A surface O atom (bonded to H and Si, and to B of the adsorbate; 3.3 Å below the adsorbate-free surface's top heavy atom) beside intact adsorbed BCl3 on (101) surface of α-cristobalite SiO$_{2}$ bearing 2.4 trimethylsiloxy and 2.4 OH groups per square nanometer (0.61 nm⁻² coverage) was studied in r²SCAN ΔSCF on r²SCAN+rVV10 geometries (remark: its lab check passed, but had no case like this; one of several forms of this termination; at best metastable, as a reacted form is lower), where its core-level O 1s binding energy (from the vacuum level of the adsorbate-free surface, calibrated to one measured line) equals 539.76 eV, its core-level O 1s binding-energy shift (relative to the substrate's own line) equals 2.49 eV, its initial-state part of the O 1s shift (relative to the substrate's own line) equals 2.44 eV and its final-state (screening) part of the O 1s shift (relative to the substrate's own line) equals 0.05 eV.